First-principles data

HSE06//r²SCAN+rVV10 run on (2×1)-reconstructed Ge(100) carrying one H on every dimer atom, removal of one surface atom as GeH(g), A = 1.28 nm² per surface cell (remark: not checked against measurements; an upper bound) finished: energy of removal at the most favourable site found, using surface ligands where any are needed = 5.62 eV
DFT (r2SCAN) run on alpha-quartz GeO2 (P3121), interstitial Au, in the lowest form on its migration path (remark: a rival form or path lies close; not checked against measurements) finished: minimum eigenvalue of the elastic dipole tensor P(q = +1), electron chemical potential at the VBM (positive for a defect that expands the host) = 3.5 eV, intermediate principal component of the defect elastic dipole in charge state +1, Fermi energy at the valence-band maximum, positive for a defect that expands the host = 4.6 eV, most positive principal value of the elastic dipole tensor for charge state +1, Fermi level pinned at the VBM (positive for an expansive defect) = 7.6 eV
r²SCAN+rVV10 run on FE Hf0.5Zr0.5O2(111) (Pca2_1) between (111)-oriented iridium plates with no voltage across them, 6 cation planes thick, ordered alloy, fcc Ir strained to fit the film, abrupt single-domain model, polarization counted from cubic fluorite, with 1/2 O added and 1/2 H added for each outermost cation at its top interface, polarized away from the top interface, at the interface that the polarization points away from (remark: not checked against measurements) finished: furthest extent of the film's oxygen beyond its last cation layer towards the electrode = 1.99 Å
HSE06-D3(BJ)//r²SCAN+rVV10 run on α-cristobalite SiO2(101) at a hydroxyl coverage of 4.9 nm⁻² (one OH per silanol Si), reaction O-WF5* + glycol → O-WF4(OCH2CH2OH)* + HF (co-reactant's ligand exchange; following O-H* + WF6 → O-WF5* + HF; the grafted W is bonded to one O of the surface), lateral cell size 1.63 nm² finished: calculated gap between the highest occupied and lowest unoccupied levels of the unreacted thin slab (surface states included) = 4.51 eV, pre-reaction HOMO level of the slab relative to E_vac = -9.41 eV, vacuum-referenced LUMO level of the slab prior to the reaction = -4.90 eV, calculated thin-slab band gap including surface states at the transition state = 4.78 eV, calculated post-reaction bandgap of the thin slab with surface states included and any volatile product desorbed = 4.89 eV, slab HOMO energy vs. vacuum after reaction (any gas-phase product removed) = -8.74 eV
HSE06 (relaxed in HSE06) run on fluorine substituting for oxygen in amorphous indium zinc oxide with In:Zn = 1:5, at an O site with original bond lengths of 2.02, 2.04 and 2.05 Å (Zn–O) and 2.30 Å (In–O) (remark: a learned potential made the glass; not checked against measurements; one site in one model) finished: Fermi level, counted upwards from the conduction band minimum, at which the ion takes two electrons and parts into a neutral O vacancy and a distant ion (charge +1) = 0.64 eV
DFT (r2SCAN) run on non-crystalline In–Ga–Zn oxide with [In]:[Ga]:[Zn] = 1:2:1, Ga atom (with a share of the trapped electrons; neighbours O at 1.86, 1.87 and 1.89 Å; nearest metal Ga at 2.49 Å; 5.09 Å from the defect) at interstitial H (charge -1; as a hydroxyl; nearest metals Zn at 2.3 Å, Ga at 2.6 Å, In at 2.7 Å, In at 2.7 Å and In at 2.8 Å) (remark: not checked against measurements; a learned potential made the glass; metals trap two of the electrons, and in HSE06 such forms are almost never as stable as charge +1; includes a lasting rearrangement of the glass; without the cell's charged background, about 0.2 eV higher per unit of positive charge; with the core hole its sign may differ) finished: ΔEB(Ga 1s, initial state) with respect to the pristine-film Ga average = -0.18 eV, Ga 1s BE shift (initial state only, same atom, defective minus pristine) = 0.37 eV
PBEsol on HSE06 geometries run on cubic yttrium(III) oxide (Ia-3), copper at the yttrium position, charge -1, spin 1/2, on the Y site with 6 O at a mean 2.28 Å, about C1 symmetry, nucleus: Y with 6 O at 2.24 to 2.37 Å, 3.33 Å from the atom with the most spin (remark: hardly checked against measurements for such a metal; the isotropic part lacks core polarization) finished: ⁸⁹Y isotropic hyperfine coupling constant = 1.53 MHz, anisotropic ⁸⁹Y hyperfine parameter b (A∥ = a + 2b) = -0.30 MHz
RPBE//rev-vdW-DF2 run on reaction Co(iPr-dad)2* → Co(CH3CH(CH3)NCHCNCH(CH3)CH3)(iPr-dad)* + H* on Co/Si-terminated CoSi2(110), iPr-dad: 1,4-diisopropyl-1,4-diazabutadiene (remark: this method puts whole depositions too far uphill) finished: reaction energy for separately adsorbed reactants and products = -0.64 eV
DFT (r2SCAN) run on non-crystalline In–Ga–Zn oxide with [In]:[Ga]:[Zn] = 2:3:1, In atom (bonded to 5 O; to 6 O without the defect; 2.54 Å from the defect) at an O vacancy holding one H (charge -1; as H on metal; the missing O was bonded to 1 In, 2 Ga and 1 Zn; nearest metals Zn at 1.6 Å, Ga at 2.0 Å, Ga at 2.1 Å, In at 2.5 Å and Ga at 2.9 Å) (remark: such values missed their lab check, which had only other elements; a learned potential made the glass; it may ionize in a larger cell; metals trap two of the electrons, and in HSE06 such forms are almost never as stable as charge +1) finished: ¹¹⁵In nuclear quadrupole coupling constant (C_Q) = 120 MHz, ηQ = 0.69
r²SCAN ΔSCF on r²SCAN+rVV10 geometries run on fluorine-terminated m-HfO2(001) with a bridging F density of 7.6 nm⁻², C atom (bonded to 2 H, C and S) of intact adsorbed EtSH, at a coverage of 0.95/nm² (remark: its lab check passed, but had no case like this; one of several forms of this termination; the surface is metastable, as it has a lower form) finished: C 1s core ionization energy (relative to the vacuum level of the surface with no adsorbate, calibrated using one experimental peak) = 291.21 eV
hybrid DFT (HSE06) run on magnesia (Fm-3m), pair made of fluorine at the oxygen position and fluorine at the oxygen position, charge +1, spin 1/2, about D2h symmetry, nucleus: O with 6 Mg at 2.10 Å, 4.77 Å from the atom with the most spin, mean of 2 alike (remark: this charge is never the stable one) finished: principal component of A(¹⁷O) with the smallest absolute value = -13.4 MHz, principal component of A(¹⁷O) with the second-largest magnitude = -13.4 MHz, largest-magnitude principal value of the ¹⁷O hyperfine tensor = -14.2 MHz, core-polarization contribution to the ¹⁷O isotropic hyperfine coupling constant = -0.15 MHz
r²SCAN+rVV10//rev-vdW-DF2 run on the reaction SiH3N(CH3)2* → SiH2N(CH3)2* + H* on Si-terminated Mo3Si(110) precovered with 16.3 O per nm², 1.35 nm² cell (remark: the same calculation in rev-vdW-DF2 missed its lab check on clean surfaces' barriers; the surface itself rearranges; the layer rearranges into a lower form than its reference; it may split as it lands; counts from the reactant's rearranged layer; the top may be too high, as its layer is in a higher form than the reactant's; the search may have missed a lower arrangement of the layer; may include a further rebuilding of the surface) finished: energy barrier for the surface reaction from the adsorbed initial state = 1.37 eV